DFT results

Calculations on the (010) surface plane of SbSc<sub>6</sub>Se<sub>5</sub> (C2/m) (film thickness 11.6 Å) with r2SCAN meta-GGA yield a surface energy of 0.88 J/m².
Calculations on the (10-10) surface plane of C<sub>5</sub>NNb<sub>6</sub> (P-31m) (film thickness 9.2 Å) with r2SCAN meta-GGA yield a surface energy of 3.44 J/m².
Calculations on the (110) surface plane of ordered Hf<sub>0.5</sub>Zr<sub>1.5</sub>Au (P4mm) (film thickness 6.9 Å) with r2SCAN meta-GGA yield a surface energy of 1.89 J/m².
With DFT (PBEsol), we obtain for the (10-10) surface plane of AsGa<sub>6</sub>P<sub>5</sub> (P31m) (film thickness 17.4 Å) a surface energy of 0.78 J/m².
Calculations on the (010) surface of Cs2Se (Fdd2) (4.8 Å film) with DFT (PBEsol) yield a surface energy of 0.07 J/m².
With HSE06 hybrid DFT, we obtain for the (001) surface plane of hafnium niobium nitride (Hf<sub>4</sub>NbN<sub>5</sub>) (I4/m) (film thickness 4.5 Å) (remark: doubtful: it includes the strain energy of another functional's geometry) a surface energy of 1.48 J/m².
Calculations on the (101) surface plane of ordered Ta<sub>0.8</sub>Nb<sub>0.2</sub>W (P4/mmm) (film thickness 9.4 Å) with r2SCAN+SOC (remark: doubtful: it includes the strain energy of another functional's geometry) yield a surface energy of 3.62 J/m².
With SOGGA, we obtain for the (0001) surface plane of iron rhodium silicide (FeRh<sub>4</sub>Si<sub>2</sub>) (R-3m) (film thickness 13.3 Å) (remark: doubtful: it includes the strain energy of another functional's geometry) a surface energy of 2.08 J/m².
Calculations on the (110) surface plane of intermetallic Ca<sub>5</sub>Mg (P4/mmm) (film thickness 5.6 Å) with DFT-LDA yield a surface energy of 0.55 J/m².
Calculations on the (11-20) surface of CoCu3Al6 (P3m1) (4.1 Å film) with HISS (remark: doubtful: it includes the strain energy of another functional's geometry) yield a surface energy of 1.50 J/m².
Calculations on the (110) surface plane of intermetallic La<sub>2</sub>RuPd (Fm-3m) (film thickness 5.0 Å) with optB88-vdW (remark: doubtful: it includes the strain energy of another functional's geometry) yield a surface energy of 0.96 J/m².
Calculations on the (110) surface plane of intermetallic Fe<sub>2</sub>Ir<sub>5</sub>Ni<sub>2</sub> (C2/m) (film thickness 10.6 Å) with DFT-LDA (remark: not the ground state; doubtful: it includes the strain energy of another functional's geometry) yield a surface energy of 3.29 J/m².
With r2SCAN+rVV10, we obtain for the (100) surface plane of BaCa<sub>2</sub>OSb<sub>2</sub>Sr (I4mm) (film thickness 4.8 Å) a surface energy of 0.85 J/m².
With DFT (PBEsol), we obtain for the (110) surface of W3Cr2 (P4/mmm) (8.6 Å film) a surface energy of 3.48 J/m².
With PBEsol+D3(BJ), we obtain for the (010) surface plane of beryllium cadmium selenide (BeCdSe<sub>2</sub>) (Pmc2<sub>1</sub>) (film thickness 13.9 Å) (remark: doubtful: it includes the strain energy of another functional's geometry) a surface energy of 0.65 J/m².
Calculations on the (11-20) surface of CoPtNi3 (R3m) (3.9 Å film) with EAM (force field) yield a surface energy of 2.35 J/m².
With PET-OMat-S (machine-learned potential), we obtain for the (311) surface of MoCr (Fd-3m) (7.2 Å film) a surface energy of 3.16 J/m².
With DFT (PBEsol), we obtain for the (100) surface of Gd2Au2Sn (P4/mbm) (3.9 Å film) a surface energy of 1.20 J/m².
Calculations on the (100) surface plane of potassium lithium fluoride (KLi<sub>2</sub>F<sub>3</sub>) (I4/mmm) (film thickness 9.4 Å) with DFT (PBEsol) yield a surface energy of 0.42 J/m².
Calculations on the (110) surface plane of intermetallic Mn<sub>2</sub>CoSn (F-43m) (film thickness 6.3 Å) with SevenNet-l3i5 (machine-learned potential) yield a surface energy of 1.03 J/m².
With vdW-DF3-opt2, we obtain for the (110) surface plane of intermetallic ZrPd<sub>2</sub>In (P4/mmm) (film thickness 4.8 Å) (remark: doubtful: it includes the strain energy of another functional's geometry) a surface energy of 1.22 J/m².
With r2SCAN+SOC, we obtain for the (010) surface plane of gold silver germanide (Au<sub>6</sub>Ag<sub>2</sub>Ge) (Cmmm) (film thickness 14.1 Å) a surface energy of 1.02 J/m².
Calculations on the (110) surface of CuMoO4 (Cmcm) (9.6 Å film) with r2SCAN meta-GGA yield a surface energy of 2.19 J/m².
Calculations on the (101) surface of Y2ScIn2 (P4/mbm) (7.6 Å film) with DFT (PBEsol) yield a surface energy of 1.31 J/m².